Simulation summary

B2GP-PLYP-D3(BJ)//ωB97X-D3(BJ) predicts that the gas-phase dissociative ionization e⁻ + W(CO)3(N2) → W(CO)2(N2)⁺ + CO + 2 e⁻ (remark: not checked against measurements) has a thermochemical threshold energy at 0 K of 10.44 eV.

ωB97M-V//ωB97X-D3(BJ) predicts that electron-impact ion-pair formation from gas-phase La(OH)₃ yielding La(OH)₂⁺ and OH⁻ (remark: not checked against measurements) has a thermochemical threshold energy at 0 K of 8.42 eV.